Computed values

HSE06 on r²SCAN geometries gives a Zn atom (bonded to 3 O; to 4 O without the defect; 1.45 Å from the defect) at an O vacancy (charge 0; the missing O was bonded to 4 Zn; nearest metals Zn at 1.4 Å, Zn at 1.4 Å, Zn at 1.7 Å, Zn at 3.1 Å and Zn at 3.4 Å) in a-GaZnO (Ga:Zn = 1:2) (remark: such values missed their lab check; a learned potential made the glass) a zinc-67 quadrupolar coupling C_Q of 15.3 MHz.
LAK on r²SCAN geometries gives a Zn atom (bonded to 4 O; 1.99 Å from the defect) at an O vacancy (charge +2; the missing O was bonded to 1 Ga and 3 Zn; nearest metals Zn at 2.0 Å, Zn at 2.4 Å, Zn at 2.6 Å, Ga at 2.6 Å and Zn at 3.0 Å) in a-GaZnO (Ga:Zn = 1:5) (remark: such values missed their lab check; a learned potential made the glass) a zinc-67 quadrupolar coupling C_Q of -12.7 MHz.
r2SCAN gives a Zn atom (bonded to 4 O; 3.18 Å from the defect) at interstitial H (charge +1; as a hydroxyl; nearest metals Ga at 2.4 Å, Zn at 2.6 Å, Zn at 2.9 Å, Ga at 3.2 Å and Zn at 3.2 Å) in a-GaZnO (Ga:Zn = 1:1) (remark: such values missed their lab check; a learned potential made the glass; includes a lasting rearrangement of the glass) a zinc-67 quadrupolar coupling C_Q of 40.7 MHz and a η (EFG) of 0.24.
LAK on r²SCAN geometries predicts that a Zn atom (bonded to 4 O; 3.90 Å from the defect) at interstitial H (charge +1; as a hydroxyl; nearest metals Zn at 2.4 Å, Zn at 2.4 Å, Zn at 2.5 Å, In at 2.8 Å and Ga at 2.8 Å) in amorphous In-Ga-Zn-O (In:Ga:Zn = 1:3:6) (remark: such values missed their lab check; a learned potential made the glass; includes a lasting rearrangement of the glass) has a zinc-67 quadrupolar coupling C_Q of 23.2 MHz.
LAK on r²SCAN geometries predicts that a Zn atom (bonded to 4 O; 3.79 Å from the defect) at interstitial H (charge +1; as a hydroxyl; nearest metals Zn at 2.3 Å, Zn at 2.4 Å, In at 2.5 Å, In at 2.7 Å and Zn at 2.9 Å) in a-InZnO (In:Zn = 1:5) (remark: such values missed their lab check; a learned potential made the glass) has a zinc-67 quadrupolar coupling C_Q of 34.2 MHz.
HSE06 on r²SCAN geometries gives a Zn atom (bonded to 4 O; 3.38 Å from the defect) at interstitial H (charge -1; as H on metal; nearest metals Zn at 1.6 Å, In at 1.9 Å, Zn at 2.4 Å, Zn at 3.1 Å and Zn at 3.4 Å) in a-InZnO (In:Zn = 1:3) (remark: such values missed their lab check; a learned potential made the glass; usually not the lowest form at this charge; the sign means little, as η is near 1) a zinc-67 quadrupolar coupling C_Q of 17.7 MHz.
LAK on r²SCAN geometries predicts that a Zn atom (bonded to 4 O at 1.88 to 2.03 Å) in amorphous In-Ga-Zn-O (In:Ga:Zn = 2:1:3) (no defects, quench #5) (remark: such values missed their lab check; a learned potential made the glass) has a zinc-67 quadrupolar coupling C_Q of 32.1 MHz.
HSE06 on r²SCAN geometries predicts that a Zn atom (bonded to 6 O; to 4 O without the defect; 3.80 Å from the defect) at interstitial H (charge -1; as a hydroxyl; nearest metals Zn at 2.3 Å, In at 2.4 Å, Zn at 2.5 Å, Zn at 2.6 Å and In at 3.1 Å) in a-InZnO (In:Zn = 1:2) (remark: such values missed their lab check; a learned potential made the glass; it may ionize in a larger cell; metals trap two of the electrons, and in HSE06 such forms are almost never as stable as charge +1; includes a lasting rearrangement of the glass) has a zinc-67 quadrupolar coupling C_Q of -16.0 MHz.